Calculations on the band of the bend of OH bonded to Si (mixed with the Si-O stretch of OH bonded to Si; the 4th highest in wavenumber of 4 such; one mode per cell) at the reacting site after the step O-H* + Si(nPr)(OMe)3 → O-Si(nPr)(OMe)2* + MeOH on OH-terminated α-cristobalite SiO₂(101) with 4.9 single Si-OH groups per nm² (1.6 nm² per periodic cell) with DFT (PBEsol) (remark: not checked against measurements; the product may have lower forms) yield an IIR per cell (E ⊥ surface) of 0.0 km/mol.